KTlI2 in R-3m, (11-20) surface, 12.3 Å film | DFT-PBEsol | calculated min. direct gap 2.676 eV
silver indium disulfide(100) in Pna21, orthorhombic, 3.5-Å-thick slab | r²SCAN+D4 | calculated min. direct gap 2.297 eV; vs experimental value: bulk AgInS2 (orthorhombic, Pna21): band gap = 1.96 eV (single crystal)